Calculated properties

1. InAg4Sc5 (space group P4/mmm), neutral vacant silver site (VAg) (site 2 of 2), supercell size: 40 atoms, reference: pure elements: PET-OMat-S (machine-learned potential) ΔEf 1.46 eV
2. ordered W0.5Mo0.5Rh (space group I4/mmm), neutral vacant rhodium site (VRh), supercell size: 32 atoms, reference: pure elements: TM (remark: doubtful: it includes the strain energy of another functional's geometry) ΔEf 3.97 eV
3. beta-B3Si, neutral vacant silicon site (VSi) (site 2 of 2), 32-site supercell, μ_B at the B-rich limit: PET-OMAD-S (machine-learned potential) ΔEf 3.27 eV
4. TiIrCuAl (space group F-43m), neutral Ti-on-Al antisite, 32-atom cell, from the pure elements: DFT (PBEsol) ΔEf 0.47 eV
5. PdPt3Zr2Si4 (space group P-4m2), neutral vacant palladium site (VPd), supercell size: 40 atoms, reference: pure elements: PET-MAD-S 1.6 (machine-learned potential) ΔEf 1.15 eV
6. SnAu2Mg4 (space group R-3m), neutral magnesium-on-gold antisite (MgAu), supercell size: 28 atoms, reference: pure elements: r²SCAN+SOC ΔEf 1.71 eV
7. SrCO3 (space group Imm2), neutral vacant oxygen site (VO) (3-fold site), supercell size: 30 atoms, reference: pure elements: hybrid DFT (HSE06) ΔEf 4.76 eV
8. KCuF3 (space group Pm-3m), neutral H interstitial, 40-atom cell, from the pure elements: PET-MAD-S 1.6 (machine-learned potential) ΔEf 2.83 eV
9. hollandite Cr4KO8, neutral interstitial nitrogen (N_i), supercell size: 26 atoms, reference: pure elements: SOGGA (remark: doubtful: it includes the strain energy of another functional's geometry) ΔEf 3.15 eV
10. AlGa5N3Sb3 (space group Cm), neutral interstitial oxygen (O_i), supercell size: 36 atoms, reference: pure elements: DFT (PBEsol) ΔEf -2.69 eV
11. Sn2LaBa3O9 (space group P-3m1), neutral vacant barium site (VBa) (site 1 of 2), supercell size: 30 atoms, reference: pure elements: SevenNet-0 (machine-learned potential) ΔEf 8.64 eV
12. TlFe2S2 (space group I4/mmm), neutral sulfur-on-thallium antisite (STl), supercell size: 25 atoms, reference: pure elements: DFT (r2SCAN) ΔEf 0.47 eV
13. Nb3V2CN4 (space group P3m1), neutral Nb vacancy (site 3 of 3), 40-atom cell, from the pure elements: optB88-vdW (remark: doubtful: it includes the strain energy of another functional's geometry) ΔEf 3.49 eV
14. BiSb2GaTe6 (space group Cm), neutral vacant tellurium site (VTe) (site 5 of 6), supercell size: 30 atoms, reference: pure elements: DFT (LDA) (remark: doubtful: it includes the strain energy of another functional's geometry) ΔEf 1.31 eV
15. Fe3LaGe2 (space group P63/mmc), neutral lanthanum-on-iron antisite (LaFe) (7-fold site), supercell size: 36 atoms, reference: pure elements: r²SCAN+rVV10 ΔEf 2.41 eV
16. AlGa2Hf2 (space group Fdd2), neutral interstitial nitrogen (N_i), supercell size: 30 atoms, reference: pure elements: DFT (r2SCAN) (remark: doubtful) ΔEf -0.63 eV